Computed values

PBEsol+DMFT gives V2CAsP (P2/m) a largest paramagnetic-state d-shell local moment at long times of 0.127 μB, a maximum equal-time d-shell moment of 1.776 μB and a mass enhancement m*/m of 1.143.
RS-DDH gives MgCd₂S₃ (P-3m1, No. 164) (under biaxial strain of +4.5% in the (0001) plane) a calculated minimum direct band gap of 2.441 eV.
GGA-PBEsol gives PtNi₅ (P4/mmm, No. 123) a lowest zone-center optical phonon frequency (negative if imaginary) of 90.34 1/cm.
GGA-PBEsol predicts that ordered Cd₀.₅Zn₀.₅Se (P-4m2, No. 115) (under biaxial strain of -2% in the (001) plane) (remark: doubtful) has a static dielectric constant κ of 12.
DFT-LDA gives SnSb₂O₆ (C2/c, No. 15) an enthalpy of formation of -1.6 eV/atom.
HSE predicts that LuMoO₄Br (P-1, No. 2) (under uniaxial strain of -0.8% in the [001] direction) has a lowest zone-center optical phonon frequency (negative if imaginary) of 49.02 1/cm.
HSE12s gives Y₄AsS₃ (I4/mmm, No. 139) a volume per atom of 22 Å3/atom.
PBEsol+D3(BJ) predicts that Mg₂Al₂S₂Se₃ (P-3m1, No. 164) has a C13 of 22.05 GPa, a C33 of 76.61 GPa, a C44 of 17.52 GPa and a polycrystalline Poisson's ratio ν (Hill average) of 0.278.
vdW-DF3-opt1 gives Sr2PtH4 (I4/mmm) (+1% biaxial strain in the (001) plane) (remark: without LO-TO splitting) a top zone-centre optical mode of 1990 1/cm.
MACE-MPA-0 (machine-learned potential) predicts that Sc₆AlN₇ (Immm, No. 71) has a volume per atom of 11 Å3/atom.
MS2 predicts that TiZnAl (P-6m2, No. 187) has an enthalpy of formation of -0.3 eV/atom.
DFT-LDA predicts that LaSi₂TaO₈ (I-4, No. 82) has a calculated electronic band gap of 3.1 eV.